CdMnSSe [R3m], +2% biaxial strain in the (0001) plane
functional: PBE+rVV10L
net magnetic moment μ: 0.00 Bohr magnetons per atom

CoMnV2O7 [C2], -3% uniaxial strain along [010]
functional: PBEsol
net magnetic moment μ: 0.68 Bohr magnetons per atom

LiMnTiO₄ [C2/c]
functional: r²SCAN
net magnetic moment μ: 0.00 Bohr magnetons per atom

Ca₂Cr₂O₅ [Pbam], -2% (001) biaxial strain
functional: HSE06
remark: not the ground state
net magnetic moment μ: 0.67 Bohr magnetons per atom